Simulation summary

With HSE06@PBE, we obtain for rock-salt PbTe (Fm-3m) (at 0.5 GPa) a theoretical minimum direct band gap of 0.967 eV. In the lab, PbTe (rocksalt, Fm-3m) at ambient pressure shows a smallest direct gap of 0.32 eV (300 K).
Calculations on CdMg2O4Zn (#156) with GW (G₀W₀@PBE) yield a theoretical minimum direct band gap of 1.765 eV.
Calculations on zinc silicate phase II (+6.75% shear strain between [110] and [001]) with PBE+D3(BJ) yield a theoretical minimum direct band gap of 2.749 eV. When unstrained Zn2SiO4 (willemite, R-3) is measured, the band gap is 5.4 eV.
With HSE06@PBE, we obtain for a nanosheet of BiSbSnTe4 (+1% biaxial strain in its plane) a theoretical minimum direct band gap of 1.093 eV.